Calculated properties

1. SrCu2F8 in I422: r2SCAN ⟨q_Bader⟩(Sr) 1.77 e, ⟨q_Bader⟩(Cu) 1.60 e, ⟨q_Bader⟩(F) -0.62 e
2. La2IrTe in R-3m: r²SCAN+rVV10 ⟨q_Bader⟩(La) 1.52 e, ⟨q_Bader⟩(Ir) -1.79 e, ⟨q_Bader⟩(Te) -1.24 e
3. Sc3HfIr2 in Pmc2_1: r2SCAN ⟨q_Bader⟩(Sc) 1.48 e, ⟨q_Bader⟩(Hf) 1.44 e, ⟨q_Bader⟩(Ir) -2.93 e
4. CuMnSbS4 in Imma: r2SCAN ⟨q_Bader⟩(Cu) 0.62 e, ⟨q_Bader⟩(Mn) 1.31 e, ⟨q_Bader⟩(Sb) 1.50 e, ⟨q_Bader⟩(S) -0.86 e
5. C13H11Cl2NO2S in P-1: r²SCAN+rVV10 ⟨q_Bader⟩(C) 0.02 e, ⟨q_Bader⟩(H) 0.11 e, ⟨q_Bader⟩(O) -1.38 e, ⟨q_Bader⟩(N) -1.39 e, ⟨q_Bader⟩(S) 3.12 e, ⟨q_Bader⟩(Cl) -0.23 e
6. Nb6NiAs2 in P-62m: r2SCAN ⟨q_Bader⟩(Nb) 0.73 e, ⟨q_Bader⟩(Ni) -1.39 e, ⟨q_Bader⟩(As) -1.49 e
7. RuRhPt2 in I-4m2: r2SCAN ⟨q_Bader⟩(Ru) 0.41 e, ⟨q_Bader⟩(Rh) 0.12 e, ⟨q_Bader⟩(Pt) -0.27 e
8. K8Bi2Te in Immm: r²SCAN+rVV10 ⟨q_Bader⟩(K) 0.71 e, ⟨q_Bader⟩(Bi) -2.06 e, ⟨q_Bader⟩(Te) -1.59 e
9. Ba2Sc2O5 in Pnma: r2SCAN ⟨q_Bader⟩(Ba) 1.53 e, ⟨q_Bader⟩(Sc) 2.02 e, ⟨q_Bader⟩(O) -1.42 e
10. Mg2Co2Si in P4/mbm: r2SCAN ⟨q_Bader⟩(Mg) 1.56 e, ⟨q_Bader⟩(Co) -1.38 e, ⟨q_Bader⟩(Si) -0.35 e
11. VFeP in P2_1/m: r2SCAN ⟨q_Bader⟩(V) 1.18 e, ⟨q_Bader⟩(Fe) 0.03 e, ⟨q_Bader⟩(P) -1.21 e
12. BaPd4SnP2 in P4/mmm: r2SCAN ⟨q_Bader⟩(Ba) 1.38 e, ⟨q_Bader⟩(Pd) -0.28 e, ⟨q_Bader⟩(Sn) 0.73 e, ⟨q_Bader⟩(P) -0.50 e